{"compound": "RbTlGeSe2S", "space_group": "C2/m", "method": "r2SCAN+rVV10", "mean Bader charge (Rb) [e]": 0.82, "mean Bader charge (Tl) [e]": 0.56, "mean Bader charge (Ge) [e]": 1.18, "mean Bader charge (Se) [e]": -0.83, "mean Bader charge (S) [e]": -0.90}
{"compound": "CaV3O6", "space_group": "P4_2/nmc", "method": "r2SCAN+U", "magnetisation [T]": 0.56, "spin polarisation at Fermi level [%]": 100}
{"compound": "ZrTaAs", "space_group": "Pnma", "method": "r²SCAN", "colour CIELAB (L*)": 78, "colour CIELAB (a*)": -1, "colour CIELAB (b*)": 3, "colour CIELAB (C*)": 4}
{"compound": "InUBr6", "space_group": "R-3", "method": "r2SCAN+U", "volume [Å³ per atom]": 37}
{"compound": "TlBaScCl6", "space_group": "P-31c", "method": "r2SCAN+rVV10", "field gradient Vzz (Sc) [×10²¹ V/m²]": 0.199, "field gradient's asymmetry (Sc)": 0.00, "quadrupole coupling size (Sc) [MHz]": 1.06, "highest NQR line (Sc) [MHz]": 0.227, "field gradient Vzz (Cl) [×10²¹ V/m²]": 5.04, "field gradient's asymmetry (Cl)": 0.69}
{"compound": "KCrSnO4", "space_group": "Pm", "method": "r2SCAN+U", "quadrupole coupling size (Cr) [MHz]": 6.11, "highest NQR line (Cr) [MHz]": 3.08, "field gradient Vzz (Sn) [×10²¹ V/m²]": 9.32, "field gradient's asymmetry (Sn)": 0.31}
{"compound": "RhCu4Zn", "space_group": "C2/m", "method": "r²SCAN", "elastic constant (C46) [GPa]": 1.0}
{"compound": "Sc5As2P2", "space_group": "Cmce", "method": "r²SCAN", "plasma frequency [eV]": 2.04, "rms Fermi velocity [×10⁵ m/s]": 2.05, "resistivity times mean free path [×10⁻¹⁶ Ω m²]": 26.3, "lowest plasma frequency [eV]": 1.78, "highest plasma frequency [eV]": 2.27, "resistivity times mean free path along best axis [×10⁻¹⁶ Ω m²]": 22.1}